Calculated properties

9R-barium manganese trioxide (R-3m), gap: own, wavelength: 365, period: 100, width: 30, height: 150
functional: Meep, on r2SCAN
wire-grid extinction ratio (ER) at λ = 365 nm: 15.7 dB
WGP transmission T (λ = 365 nm): 73 %